{"formula": "(11-20)-oriented CdZnS2 surface", "sg": "P3m1", "case": "5.9 Å slab", "xc": "PET-OMat-S (machine-learned potential)", "surface energy [J/m²]": 0.32}
{"formula": "(10-10)-oriented hexagonal GaN surface", "case": "8.4 Å slab", "xc": "DFT-LDA", "remark": "doubtful: it includes the strain energy of another functional's geometry", "surface energy [J/m²]": 1.96}
{"formula": "Ge2BiSbTe5", "sg": "Cm", "case": "(010) surface, 9.1 Å film", "xc": "r²SCAN", "remark": "doubtful: it includes the strain energy of another functional's geometry", "surface energy [J/m²]": 0.21}
{"formula": "(010)-oriented Mg2ZnO3 surface", "sg": "C2/m", "case": "4.5 Å slab", "xc": "rigid-ion Morse (force field)", "surface energy [J/m²]": 2.03}
{"formula": "(010)-oriented Ba3Zn2As4 surface", "sg": "C2/m", "case": "6.8 Å slab", "xc": "GGA-PBE", "surface energy [J/m²]": 0.61}
{"formula": "wurtzite ZnO", "sg": "P63mc", "case": "(10-10) surface, 11.2 Å film", "xc": "r²SCAN", "remark": "doubtful: it includes the strain energy of another functional's geometry", "surface energy [J/m²]": 1.13}
{"formula": "(110)-oriented body-centered cubic Mo surface", "case": "17.9 Å slab", "xc": "revPBE", "remark": "doubtful: it includes the strain energy of another functional's geometry", "surface energy [J/m²]": 2.78, "measured": "Mo (bcc, Im-3m): mean surface energy 2.2 J/m²"}
{"formula": "(110)-oriented ZrPtSi surface", "sg": "F-43m", "case": "6.5 Å slab", "xc": "GGA-PBE", "surface energy [J/m²]": 1.96}
{"formula": "FeMn", "sg": "P4/mmm", "case": "(101) surface, 15.8 Å film", "xc": "GGA-PBEsol", "remark": "doubtful", "surface energy [J/m²]": 2.98}
{"formula": "(11-20)-oriented TaSi2C2Sn surface", "sg": "P3m1", "case": "7.8 Å slab", "xc": "PET-OMat-S (machine-learned potential)", "surface energy [J/m²]": 1.58}
{"formula": "C54 TiSi2", "sg": "Fddd", "case": "(010) surface, 10.2 Å film", "xc": "revPBE", "remark": "doubtful: it includes the strain energy of another functional's geometry", "surface energy [J/m²]": 1.78}
{"formula": "(010)-oriented Mg4SeTe3 surface", "sg": "Cm", "case": "11.3 Å slab", "xc": "GGA-PBE", "surface energy [J/m²]": 0.29}
{"formula": "(100)-oriented ZnSnO3 surface", "sg": "C2/m", "case": "12.6 Å slab", "xc": "rigid-ion Morse (force field)", "surface energy [J/m²]": 1.03}
{"formula": "(100)-oriented TiWO5 surface", "sg": "Pmn2_1", "case": "7.6 Å slab", "xc": "PET-MAD-S 1.6 (machine-learned potential)", "surface energy [J/m²]": 0.52}
{"formula": "InGa5As6", "sg": "Cm", "case": "(010) surface, 12.2 Å film", "xc": "GGA-PBEsol", "surface energy [J/m²]": 0.67}
{"formula": "(100)-oriented SrAg2AlSb surface", "sg": "I4mm", "case": "8.9 Å slab", "xc": "DFT-LDA", "surface energy [J/m²]": 0.95}
{"formula": "(11-20)-oriented CaSrF4 surface", "sg": "R-3m", "case": "4.0 Å slab", "xc": "GGA-PBEsol", "surface energy [J/m²]": 0.50}
{"formula": "In3GaN4", "sg": "Cm", "case": "(010) surface, 3.4 Å film", "xc": "SCAN", "remark": "doubtful: it includes the strain energy of another functional's geometry", "surface energy [J/m²]": 1.26}
{"formula": "(001)-oriented ZrGeO4 surface", "sg": "I4_1/a", "case": "5.3 Å slab", "xc": "GGA-PBEsol", "surface energy [J/m²]": 1.07}
{"formula": "(010)-oriented Cd4SeTe3 surface", "sg": "Cm", "case": "6.9 Å slab", "xc": "MACE-MPA-0 (machine-learned potential)", "surface energy [J/m²]": 0.17}
{"formula": "(11-20)-oriented NaCoOTe surface", "sg": "R3m", "case": "4.9 Å slab", "xc": "SevenNet-l3i5 (machine-learned potential)", "remark": "doubtful: the cells may differ in a second way, such as a distortion that only some of them made, so their differences needn't come from the stated change", "surface energy [J/m²]": 0.14}
{"formula": "(100)-oriented WReCo2P2 surface", "sg": "Pmn2_1", "case": "3.8 Å slab", "xc": "GGA-PBE", "surface energy [J/m²]": 2.27}
{"formula": "(100)-oriented polar orthorhombic ZrO2 surface", "case": "7.9 Å slab", "xc": "SevenNet-0 (machine-learned potential)", "surface energy [J/m²]": 1.00, "measured": "ZrO2 (monoclinic, P21/c): mean surface energy 3.4 J/m² (surface enthalpy, anhydrous surface, averaged over facets, calorimetry on nanoparticles)"}
{"formula": "(0001)-oriented Ni3S2 surface", "sg": "R32", "case": "7.0 Å slab", "xc": "r²SCAN", "remark": "doubtful: it includes the strain energy of another functional's geometry", "surface energy [J/m²]": 1.43}